Computed values

| Formula | Space group | Functional | v$_t$ (polycrystal) [km s⁻¹] | Debye temperature from elastic constants [K] |
|---|---|---|---|---|
| Bi$_4$Cd$_4$Sc$_3$Zr | No. 121 | MACE-MPA-0 (machine-learned potential) | 1.572 | 176.4 |
| AuCu$_2$Ni$_8$ | No. 12 | EAM (force field) | 2.505 | 369.2 |
| MgAg2SiTe3S | Cm | DFT-r2SCAN | 1.739 | 190.6 |
| CuFe$_3$Sc$_2$ | No. 194 | DFT-PBEsol | 2.972 | 414.1 |
| As$_3$Ir$_4$S$_4$Sb | No. 146 | PET-OMat-S (machine-learned potential) | 3.098 | 395.3 |
| Al$_9$CoNi$_5$ | No. 146 | PET-OMat-S (machine-learned potential) | 4.130 | 569.0 |
| As$_2$Ca$_3$PS$_3$Y$_3$ | No. 8 | PET-MAD-S 1.6 (machine-learned potential) | 3.357 | 382.7 |
| CuMgSi$_2$SrZn | No. 12 | PET-OMat-S (machine-learned potential) | 2.824 | 348.8 |
| GeMg$_4$Se$_8$Si | No. 216 | PET-MAD-S 1.6 (machine-learned potential) | 2.777 | 325.5 |
| Al$_7$Ba$_2$InIr$_2$ | No. 10 | PET-OMat-S (machine-learned potential) | 2.584 | 301.5 |
| C$_2$F$_4$LuSc$_3$ | No. 8 | DFT-PBEsol | 3.008 | 420.9 |
| AgBaBiTe$_3$ | No. 11 | DFT-PBEsol | 1.583 | 163.1 |
| AgClHgS | No. 51 | BEEF-vdW | 0.942 | 104.3 |
| VIr2Te4Se2 | Cm | SevenNet-0 (machine-learned potential) | 1.407 | 164.2 |
| Ba$_3$Hf$_2$P$_6$Zr | No. 12 | PET-OMat-S (machine-learned potential) | 2.757 | 312.2 |
| CdK$_4$PbSnZn | No. 8 | PET-OMAD-S (machine-learned potential) | 1.455 | 145.9 |